Simulation summary

At the r²SCAN level, β-Ga2O3 (C2/m) with Ti on 2.5% of the Ga sites (9.5×10²⁰ cm⁻³) (periodic array of neutral dopants, site beside 6 O, at the undoped r2SCAN lattice, no spin-orbit coupling) (remark: the same calculation in HSE06 missed its lab check; dopant states pin the Fermi level, so the carrier count is an estimate) shows a calculated ΔEg on doping (host-like band edges) of 0.087 eV.
At the ωB97X-D3(BJ) level, gaseous InCl3(NCMe)⁺ (doublet, cation of: (acetonitrile)trichloroindium) shows a max. bond angle Cl-In-N of 110 degrees.
At the HSE06 (relaxed in HSE06) level, an interstitial H2O (molecular or as 2 OH) in a-In-Ga-Zn-O with In:Ga:Zn = 10:1:1 (Fermi level at the conduction band minimum, against water vapour) (remark: a learned potential made the glass; not checked against measurements, and a related check on crystals missed; without dispersion) shows a standard deviation over sites beside voids of the formation energy (charge 0, as two hydroxyls) of 0.20 eV and a standard deviation over sites beside voids of the formation energy (charge 0, as a whole molecule) of 0.40 eV.
At the PBE0-D3(BJ)//ωB97X-D3(BJ) level, the gas-phase dissociative electron attachment e⁻ + ZnEt(iPr) → Zn(iPr)⁻ + C2H5 (remark: not checked against measurements) shows a 0 K thermochemical threshold energy of 1.86 eV.